- a-MoO$_3$ (4.1 OH/nm², model of Mo native oxide) vs. a-SiO$_2$ (4.1 OH/nm²), initial uptake of HfCl4 after the inhibitor acetic acid (100 Pa; a layer with a one-molecule gap in each cell wherever it stays), at 10 Pa precursor: transition-state theory on optB88-vdW//r2SCAN+rVV10 (no better than guessing on published processes) (remark: r2SCAN+rVV10 missed its lab check on sticking probabilities; first steps on ideal surfaces, not a film's selectivity; one patch of a glass that a learned potential made; the slab has a lower form; this approach missed its lab check on selectivity; uptake on SiO2 may be too low; uptake on oxidised Mo is rough) decimal log of the ratio of uptake rates on oxidized Mo and on SiO$_2$ at 150 °C 0.0